With transition-state theory on optB88-vdW//r2SCAN+rVV10, we obtain for (cyclopentadienyl)tris(dimethylamido)hafnium adsorbed on a full inhibitor layer of butyltrihydroxysilane (bound by Si(nBu)(OH)3 → SiC4H11O3* + ½ H2; 5.1 per nm²), less one molecule per cell, on clean Ru(0001) surface (1.57 nm² cell) (remark: not checked against measurements; the reference layer relaxed to a lower form; with estimated vibrations) a log10 of the rate constant of molecular desorption in s⁻¹ (150 °C) of 9.2, a log10 of the rate constant of molecular desorption in s⁻¹ (250 °C) of 11.1 and a log10 of the rate constant of molecular desorption in s⁻¹ (350 °C) of 12.4.
Calculations on dimethylbis(methylcyclopentadienyl)hafnium adsorbed on O-terminated TiN(111) with 1 ML O on the sites of the next N layer and H on 1/3 of the O atoms (1.62 nm² cell, gas at 10 Pa) with transition-state theory on r2SCAN+rVV10 (remark: not checked against measurements) yield a log10 of the equilibrium fractional coverage by the intact molecule, ignoring reactions (250 °C) of -4.1.
Calculations on the reaction Si-H* + Hf(NEtMe)4 → Si-Hf(NEtMe)3* + HNEtMe (Hf(NEtMe)4 = tetrakis(ethylmethylamido)hafnium) on (101)-oriented α-cristobalite SiO2 with surface Si–H species at an areal density of 4.9 nm⁻² (1.63 nm² cell) with ωB97M-V//r2SCAN+rVV10 (remark: r2SCAN+rVV10 missed its lab check on barriers) yield an activation barrier (from the adsorbed state) of 1.41 eV and a transition-state energy (relative to the separated reactants) of 0.62 eV.
With r2SCAN+rVV10, we obtain for the reaction MoO2Br2 → MoOBr2* + O* at a full inhibitor layer of butanethiol (bound by BuSH → C4H9S* + ½ H2; 5.9 per nm²) on clean Mo(110) surface (1.54 nm² cell) (remark: not checked against measurements; from a constrained structure, not a true saddle; the inhibitors move aside, over an unknown barrier; the top may be a constrained point on the way into the layer) a transition-state energy (relative to the separated reactants) of 1.44 eV and a shift of the transition-state energy by the inhibitor (inhibited less uninhibited surface, each at its best site) of 7.01 eV.